PBEsol+U gives TiGeSi₂N₄O₂ in P1, No. 1 (remark: doubtful: it includes the strain energy of another functional's geometry) a mixing enthalpy with respect to Cc GeSiN₂O and Cc TiSiN₂O of 9.070 meV per atom.